First-principles data

- Ti2NbRu3, (110)-oriented slab, about 9 Å thick ({110} on the underlying cubic axes): vdW-DF3-opt1 density of states within about 0.2 eV of the Fermi level 0.708 states/eV per atom
- Ta2VMo3 in No. 123, (101) surface plane, 9.0 Å film: LDA density of states within about 0.2 eV of the Fermi level 0.870 states/eV per atom
- NbVMo3 in No. 63, (110) surface plane, 8.5 Å film: optB88-vdW density of states within about 0.2 eV of the Fermi level 0.798 states/eV per atom
- TaMoSi, (010)-oriented slab, about 12 Å thick ({100} on the underlying tetragonal axes), with V for the outermost Ta: PBEsol density of states within about 0.2 eV of the Fermi level 0.834 states/eV per atom, spin polarisation near the Fermi level 1.18 %, largest spin moment on one atom 0.748 μB
- LaNi2Ga in No. 166, (10-10) surface plane, 12.0 Å film: PBEsol density of states within about 0.2 eV of the Fermi level 0.717 states/eV per atom
- TaRh in No. 51, (100) surface plane, 6.8 Å film: HSE06 density of states within about 0.2 eV of the Fermi level 0.953 states/eV per atom
- TaNb2C2 in R-3m, (11-20) surface, 6.3 Å film: HSE06 density of states within about 0.2 eV of the Fermi level 0.501 states/eV per atom
- Y4Zn3Al in R-3m: PBEsol density of states within about 0.2 eV of the Fermi level 0.912 states/eV per atom
- Mg2Ga in No. 194, (0001) surface plane, 14.4 Å film: v2-sregTM density of states within about 0.2 eV of the Fermi level 0.390 states/eV per atom
- PdAu3In2 in No. 12, (001) surface plane, 8.9 Å film: PBEsol (remark: doubtful) density of states within about 0.2 eV of the Fermi level 0.346 states/eV per atom
- CoVS3 in No. 11, (100) surface plane, 11.6 Å film: r2SCAN (remark: doubtful: the average over energy may be far from the value at the Fermi level itself, and can even change the other way) density of states within about 0.2 eV of the Fermi level 0.613 states/eV per atom
- CaPtGe in No. 198, (001) surface plane, 9.6 Å film: r2SCAN density of states within about 0.2 eV of the Fermi level 0.503 states/eV per atom
- YAlC in No. 63, (110) surface plane, 9.7 Å film: PBEsol density of states within about 0.2 eV of the Fermi level 0.528 states/eV per atom
- Ag4Al in No. 87, (110) surface plane, 4.5 Å film: PBEsol (remark: doubtful) density of states within about 0.2 eV of the Fermi level 0.333 states/eV per atom
- BaSr2Zn in P4mm, (110) surface, 11.4 Å film: vdW-DF-cx (remark: doubtful) density of states within about 0.2 eV of the Fermi level 0.852 states/eV per atom
- Ag, (311) surface plane, 9.8 Å film: HSE06 density of states within about 0.2 eV of the Fermi level 0.235 states/eV per atom
- Mg4RhPd2Au in No. 166, (11-20) surface plane, 6.7 Å film: PBEsol (remark: doubtful) density of states within about 0.2 eV of the Fermi level 0.439 states/eV per atom
- EuCdPb in No. 186, (11-20) surface plane, 7.5 Å film: HSEsol density of states within about 0.2 eV of the Fermi level 0.260 states/eV per atom, spin polarisation near the Fermi level 9.34 %, largest spin moment on one atom 7.018 μB
- BaLa2Co in No. 160, (11-20) surface plane, 4.1 Å film: r2SCAN density of states within about 0.2 eV of the Fermi level 1.052 states/eV per atom
- AgCuAu2Sn2 in Cmme, (110) surface, 5.3 Å film: r2SCAN density of states within about 0.2 eV of the Fermi level 0.380 states/eV per atom
- Ti2IrRh in No. 63, (001) surface plane, 8.5 Å film: PBEsol density of states within about 0.2 eV of the Fermi level 0.873 states/eV per atom
- Co2PtNiCu4 in P3m1, (11-20) surface, 6.4 Å film: r2SCAN density of states within about 0.2 eV of the Fermi level 0.639 states/eV per atom, spin polarisation near the Fermi level -45.07 %, largest spin moment on one atom 2.107 μB
- Ti2CAs in No. 166, (11-20) surface plane, 7.9 Å film: BEEF-vdW density of states within about 0.2 eV of the Fermi level 0.404 states/eV per atom
- Ir2Ni, (001)-oriented slab, about 12 Å thick ({110} on the underlying cubic axes): HSE06 density of states within about 0.2 eV of the Fermi level 0.777 states/eV per atom
- Sc4BBr3Cl2 in C2/m: TM density of states within about 0.2 eV of the Fermi level 0.436 states/eV per atom
- Zr5FeZn4 in No. 123: r2SCAN+rVV10 density of states within about 0.2 eV of the Fermi level 0.403 states/eV per atom, spin polarisation near the Fermi level 10.61 %, largest spin moment on one atom 1.758 μB
- Ca3RhCu in Pmmn: r2SCAN+SOC (remark: doubtful) density of states within about 0.2 eV of the Fermi level 0.507 states/eV per atom
- WPd4Au in No. 47, (110) surface plane, 6.8 Å film: HSE06 density of states within about 0.2 eV of the Fermi level 0.440 states/eV per atom
- Ti4CrAlC2 in No. 187, (11-20) surface plane, 7.5 Å film: PBEsol density of states within about 0.2 eV of the Fermi level 0.848 states/eV per atom, spin polarisation near the Fermi level 0.10 %, largest spin moment on one atom 0.295 μB
- α′-Ag3In in No. 221, (111) surface plane, 9.6 Å film: PBEsol (remark: doubtful: the k-mesh, or the interpolation on it, may be too coarse) density of states within about 0.2 eV of the Fermi level 0.410 states/eV per atom
- HfPd2Cu in No. 59, (100) surface plane, 6.8 Å film: r2SCAN+SOC density of states within about 0.2 eV of the Fermi level 0.304 states/eV per atom
- Pt2CuIn4 in No. 166, (10-11) surface plane, 3.7 Å film: LDA density of states within about 0.2 eV of the Fermi level 0.533 states/eV per atom